{"compound": "a Ga vacancy near the interface of Al2O3 on In0.5Ga0.5As(110)", "system": "1.0 Å into the In0.5Ga0.5As from interface 1, the upper (110) face of In0.5Ga0.5As against Al2O3, at a site bonded to 3 As + 1 O", "method": "HISS", "remark": "one site in one model; one charge is only metastable; the defect moves or rebonds away from this site; includes a wider rearrangement of the stack; not converged with the cell's size; the same calculation in HSE06 missed its lab check", "Fermi level position above the In0.5Ga0.5As VBM where the stable charge state changes between +3 and +2 [eV]": -0.03, "Fermi level position above the In0.5Ga0.5As VBM where the stable charge state changes between +3 and +1 [eV]": -0.05, "Fermi level position above the In0.5Ga0.5As VBM where the stable charge state changes between +2 and +1 [eV]": -0.07}